First-principles data

When NaSr4GdYAl(BO3)6 in P1 is calculated with DFT-r2SCAN (remark: the magnetic order is undecided), the maximum on-site magnetic moment is 6.84 Bohr magnetons.
When SnZn2GeAs4 in I-4 is calculated with the study of doping limits (r2SCAN, against HSE06's band edges), the n-type Fermi-level pinning position below the conduction band edge is -0.13 eV and the p-type pinning level E_pin − E_VBM is -0.28 eV.
When Gd2ScGaO6 in P21/c is calculated with DFT-HSE06, the total magnetic moment per atom is 0.0 μB/atom.
When Ca4TaO4 in P4/nmm is calculated with DFT-r2SCAN (remark: the magnetic order is undecided), the maximum on-site magnetic moment is 0.05 Bohr magnetons, the magnetization is 0.02 T and the abs(P(E_F)) is 6 %.
When interstitial He (He_i) in Pt2Y4N in P4/mmm is calculated with DFT-r2SCAN, the change in total magnetic moment of the cell on adding one He atom is 0.15 Bohr magnetons.
We ran DFT-r2SCAN on the (0001) surface plane of TaBe3N3 in P-6m2 (remark: may be polar) and found that its E_surf is 2.3 J m-2.
We ran HSEsol on In4GaAs5 in I-4 and found that its ΔH_f is -0.4 eV/atom.
When YHgHf2N2 in P63/mmc is calculated with DFT-r2SCAN, the bulk elastic modulus is 163 GPa.
When ZnLi2Na2TeO6 in Fddd is calculated with DFT-r2SCAN, the modulus of rigidity (G) is 43 GPa and the E is 107 GPa.
When In3AsSe3 in R3m is calculated with r2SCAN+rVV10, the V/N is 28 Å³ per atom.
When Al2Zn5Cd2Ni8 in I4/mmm is calculated with DFT-r2SCAN, the modulus of rigidity (G) is 40 GPa and the E is 110 GPa.
When Au6Pd4Nb5 in P4_2/n is calculated with DFT-r2SCAN, the D_calc is 13.63 g cm⁻³, the E_compound − E_competing phases is 61 meV per atom, the cohesive energy of the solid is 4.85 eV/atom and the N(E_F) is 0.35 per eV per atom.